Calculated properties

crystal & space group & method & DOS near E$_F$ (about ±0.2 eV) [states/eV per atom] \\
\hline
Ti$_2$Al$_3$ & R-3m, no. 166 & DFT-PBE & 1.020 \\